DFT results

Q: What does MACE-MPA-0 (machine-learned potential) give for Rb$_6$Au$_4$BrCl (I4/mmm, no. 139)?
A: The G$_H$ is 6.84 GPa, the isotropic Young's modulus in the Voigt–Reuss–Hill (VRH) scheme is 17.28 GPa, the stiffness matrix element C11 is 22.82 GPa, the stiffness matrix element C12 is 7.42 GPa, the stiffness matrix element C13 is 5.88 GPa and the stiffness matrix element C33 is 25.42 GPa.

Task: estimate the DFT-PBEsol result for NiZrO3 (R-3).
Answer: G$_H$ 60.65 GPa, isotropic Young's modulus in the Voigt–Reuss–Hill (VRH) scheme 163.1 GPa, stiffness matrix element C11 280.7 GPa, stiffness matrix element C12 182.2 GPa, stiffness matrix element C13 112.4 GPa and stiffness matrix element C33 229.2 GPa

Q: What does SOGGA11 give for SrOs$_2$O$_6$ (P$\bar{3}$1m, no. 162)?
A: The G$_H$ is 31.88 GPa, the isotropic Young's modulus in the Voigt–Reuss–Hill (VRH) scheme is 84.64 GPa, the stiffness matrix element C11 is 179.0 GPa, the stiffness matrix element C12 is 94.52 GPa, the stiffness matrix element C13 is 41.76 GPa and the stiffness matrix element C33 is 90.61 GPa.

Task: estimate the DFT-r2SCAN result for ordered TaAs$_{0.5}$P$_{1.5}$ (P1, no. 1).
Answer: G$_H$ 117.0 GPa, isotropic Young's modulus in the Voigt–Reuss–Hill (VRH) scheme 283.7 GPa, ω$_{max}$(Γ) of the simulation cell 399.8 cm⁻¹, formation energy referenced to the C2/m phases of TaAs$_2$ and TaP$_2$ 11.19 meV per atom, Poisson's ratio ν$_H$ in the Hill approximation 0.212 and aggregate compressional wave velocity V$_P$ 6.002 km s⁻¹

Q: What does PET-MAD-S 1.6 (machine-learned potential) give for TaTi$_5$C$_3$N$_3$ (P4mm, no. 99)?
A: The G$_H$ is 173.9 GPa, the isotropic Young's modulus in the Voigt–Reuss–Hill (VRH) scheme is 426.6 GPa, the stiffness matrix element C11 is 474.7 GPa, the stiffness matrix element C12 is 193.0 GPa, the stiffness matrix element C13 is 110.7 GPa and the stiffness matrix element C33 is 557.9 GPa.

Q: What does PET-OMAD-S (machine-learned potential) give for Ga$_2$Al$_2$P$_3$Sb (P3m1, no. 156)?
A: The G$_H$ is 36.01 GPa, the isotropic Young's modulus in the Voigt–Reuss–Hill (VRH) scheme is 92.22 GPa, the stiffness matrix element C11 is 115.5 GPa, the stiffness matrix element C12 is 52.38 GPa, the stiffness matrix element C13 is 37.46 GPa and the stiffness matrix element C33 is 145.0 GPa.

Q: What does DFT-r2SCAN give for ordered CsNbTe₀.₅S₀.₅Se₂ (P1)?
A: The G$_H$ is 7.41 GPa, the isotropic Young's modulus in the Voigt–Reuss–Hill (VRH) scheme is 19.07 GPa, the Poisson's ratio ν$_H$ in the Hill approximation is 0.286, the aggregate compressional wave velocity V$_P$ is 2.372 km s⁻¹, the transverse acoustic velocity v$_T$ in polycrystalline form is 1.298 km s⁻¹ and the Debye temperature Θ$_D$ from the average sound velocity is 131.7 K.

Q: What does PET-OMat-S (machine-learned potential) give for TaIr$_2$ (Cmcm, no. 63)?
A: The G$_H$ is 107.8 GPa, the isotropic Young's modulus in the Voigt–Reuss–Hill (VRH) scheme is 286.0 GPa, the Poisson's ratio ν$_H$ in the Hill approximation is 0.327, the aggregate compressional wave velocity V$_P$ is 4.573 km s⁻¹, the transverse acoustic velocity v$_T$ in polycrystalline form is 2.317 km s⁻¹ and the Debye temperature Θ$_D$ from the average sound velocity is 309.5 K.

Task: estimate the MACE-MPA-0 (machine-learned potential) result for KNaTl$_2$Br$_4$ (P2/m, no. 10).
Answer: G$_H$ 7.20 GPa, isotropic Young's modulus in the Voigt–Reuss–Hill (VRH) scheme 19.08 GPa, Poisson's ratio ν$_H$ in the Hill approximation 0.325, aggregate compressional wave velocity V$_P$ 2.463 km s⁻¹, transverse acoustic velocity v$_T$ in polycrystalline form 1.254 km s⁻¹ and Debye temperature Θ$_D$ from the average sound velocity 126.9 K

Task: estimate the PET-MAD-S 1.6 (machine-learned potential) result for Ta$_5$TiN$_6$ (Imm2, no. 44).
Answer: G$_H$ 174.7 GPa, isotropic Young's modulus in the Voigt–Reuss–Hill (VRH) scheme 432.7 GPa, Poisson's ratio ν$_H$ in the Hill approximation 0.238, aggregate compressional wave velocity V$_P$ 6.330 km s⁻¹, transverse acoustic velocity v$_T$ in polycrystalline form 3.711 km s⁻¹ and Debye temperature Θ$_D$ from the average sound velocity 545.8 K

Q: What does PET-OMat-S (machine-learned potential) give for Zr$_3$Cu$_2$NiGa$_3$ (P$\bar{6}$2m, no. 189)?
A: The G$_H$ is 62.87 GPa, the isotropic Young's modulus in the Voigt–Reuss–Hill (VRH) scheme is 161.0 GPa, the stiffness matrix element C11 is 196.8 GPa, the stiffness matrix element C12 is 69.93 GPa, the stiffness matrix element C13 is 100.7 GPa and the stiffness matrix element C33 is 162.1 GPa.

Task: estimate the PET-OMat-S (machine-learned potential) result for Na$_2$Mg$_2$SbP (P4mm, no. 99) (superlattice, 1/1 stacking).
Answer: G$_H$ 18.71 GPa, isotropic Young's modulus in the Voigt–Reuss–Hill (VRH) scheme 46.69 GPa, ω$_{max}$(Γ) of the simulation cell 312.7 cm⁻¹, Poisson's ratio ν$_H$ in the Hill approximation 0.247, aggregate compressional wave velocity V$_P$ 4.484 km s⁻¹ and transverse acoustic velocity v$_T$ in polycrystalline form 2.597 km s⁻¹

Task: estimate the SevenNet-l3i5+D3(BJ) (machine-learned potential) result for Rb$_2$SrOsO$_6$ (Fm$\bar{3}$m, no. 225).
Answer: G$_H$ 35.15 GPa, isotropic Young's modulus in the Voigt–Reuss–Hill (VRH) scheme 90.51 GPa, stiffness matrix element C11 139.4 GPa, stiffness matrix element C12 36.86 GPa, stiffness matrix element C44 27.18 GPa and Poisson's ratio ν$_H$ in the Hill approximation 0.288

Task: estimate the DFT-r2SCAN result for Ti$_2$Mn$_2$AlGa$_3$ (I4mm, no. 107) (remark: doubtful).
Answer: G$_H$ 69.05 GPa, isotropic Young's modulus in the Voigt–Reuss–Hill (VRH) scheme 170.6 GPa, ω$_{max}$(Γ) of the simulation cell 310.4 cm⁻¹, formation energy referenced to the P4/mmm phases of TiMnAl$_2$ and TiMnGa$_2$ -1.905 meV per atom, Poisson's ratio ν$_H$ in the Hill approximation 0.235 and aggregate compressional wave velocity V$_P$ 5.679 km s⁻¹

Task: estimate the PET-OMat-S (machine-learned potential) result for GaAl$_4$Sb$_2$As$_3$ (R3m, no. 160).
Answer: G$_H$ 32.68 GPa, isotropic Young's modulus in the Voigt–Reuss–Hill (VRH) scheme 81.95 GPa, stiffness matrix element C11 101.7 GPa, stiffness matrix element C12 33.17 GPa, stiffness matrix element C13 28.29 GPa and stiffness matrix element C33 116.7 GPa

Task: estimate the MACE-MPA-0 (machine-learned potential) result for ordered TaAs$_{0.5}$P$_{0.5}$ (R3m, no. 160).
Answer: G$_H$ 91.52 GPa, isotropic Young's modulus in the Voigt–Reuss–Hill (VRH) scheme 235.5 GPa, stiffness matrix element C11 276.5 GPa, stiffness matrix element C12 103.1 GPa, stiffness matrix element C13 156.3 GPa and stiffness matrix element C33 280.8 GPa

Task: estimate the MACE-MPA-0 (machine-learned potential) result for Ni$_3$InSi$_2$ (P6/mmm, no. 191).
Answer: G$_H$ 73.34 GPa, isotropic Young's modulus in the Voigt–Reuss–Hill (VRH) scheme 187.3 GPa, stiffness matrix element C11 234.0 GPa, stiffness matrix element C12 81.52 GPa, stiffness matrix element C13 86.99 GPa and stiffness matrix element C33 289.6 GPa

Q: What does MACE-MPA-0 (machine-learned potential) give for LaCuZn$_2$ (R3m, no. 160)?
A: The G$_H$ is 21.98 GPa, the isotropic Young's modulus in the Voigt–Reuss–Hill (VRH) scheme is 58.66 GPa, the stiffness matrix element C11 is 99.78 GPa, the stiffness matrix element C12 is 43.02 GPa, the stiffness matrix element C13 is 44.06 GPa and the stiffness matrix element C33 is 74.08 GPa.

Task: estimate the PET-OMAD-S+D3(BJ) (machine-learned potential) result for Hg$_2$Zn$_3$SeTe$_4$ (R3m, no. 160).
Answer: G$_H$ 16.58 GPa, isotropic Young's modulus in the Voigt–Reuss–Hill (VRH) scheme 44.95 GPa, stiffness matrix element C11 77.96 GPa, stiffness matrix element C12 39.14 GPa, stiffness matrix element C13 35.89 GPa and stiffness matrix element C33 90.26 GPa

Task: estimate the SevenNet-l3i5+D3(BJ) (machine-learned potential) result for LuScS$_2$BrCl (Pmm2, no. 25).
Answer: G$_H$ 19.38 GPa, isotropic Young's modulus in the Voigt–Reuss–Hill (VRH) scheme 47.89 GPa and Poisson's ratio ν$_H$ in the Hill approximation 0.235

Q: What does SevenNet-l3i5 (machine-learned potential) give for Hf$_2$MoVN$_2$ (Pm, no. 6)?
A: The G$_H$ is 78.55 GPa, the isotropic Young's modulus in the Voigt–Reuss–Hill (VRH) scheme is 211.2 GPa, the Poisson's ratio ν$_H$ in the Hill approximation is 0.344, the aggregate compressional wave velocity V$_P$ is 5.463 km s⁻¹, the transverse acoustic velocity v$_T$ in polycrystalline form is 2.661 km s⁻¹ and the Debye temperature Θ$_D$ from the average sound velocity is 375.9 K.

Q: What does PET-OMat-S (machine-learned potential) give for Ti2V3Fe (R-3m)?
A: The G$_H$ is 59.59 GPa, the isotropic Young's modulus in the Voigt–Reuss–Hill (VRH) scheme is 159.5 GPa, the stiffness matrix element C11 is 230.9 GPa, the stiffness matrix element C12 is 112.2 GPa, the stiffness matrix element C13 is 138.1 GPa and the stiffness matrix element C33 is 246.4 GPa.

Task: estimate the PET-MAD-S 1.6 (machine-learned potential) result for Hf$_2$ZrPd$_3$Zn$_6$ (Imm2, no. 44).
Answer: G$_H$ 27.08 GPa, isotropic Young's modulus in the Voigt–Reuss–Hill (VRH) scheme 75.87 GPa, Poisson's ratio ν$_H$ in the Hill approximation 0.401, aggregate compressional wave velocity V$_P$ 4.018 km s⁻¹, transverse acoustic velocity v$_T$ in polycrystalline form 1.633 km s⁻¹ and Debye temperature Θ$_D$ from the average sound velocity 219.3 K

Task: estimate the MACE-MPA-0 (machine-learned potential) result for Cd$_3$Hg$_2$S$_4$Se (R3m, no. 160).
Answer: G$_H$ 14.24 GPa, isotropic Young's modulus in the Voigt–Reuss–Hill (VRH) scheme 38.80 GPa, stiffness matrix element C11 72.16 GPa, stiffness matrix element C12 37.15 GPa, stiffness matrix element C13 31.57 GPa and stiffness matrix element C33 77.64 GPa